formula, symmetry, case, functional, remark, substitution energy E_sub [eV]
ZnHfN2, I-42d, "C substituting for N, 1 in 16", TM, doubtful: it includes the strain energy of another functional's geometry, 3.90
calcium iridium oxide Ca₅Ir₃O₁₂, P6̄2m, "Ga_Ca defect (6-fold site), sublattice concentration 1/10", TM, doubtful: it includes the strain energy of another functional's geometry, 3.77
Sc₄Ge₂Sb, I4̄2d, "Bi_Sb defect, sublattice concentration 1/4", PBEsol, -, 0.67
NiBF₅, C2/c, "Cl_F defect (site 1 of 3), sublattice concentration 1/20", r2SCAN, not the ground state, 2.12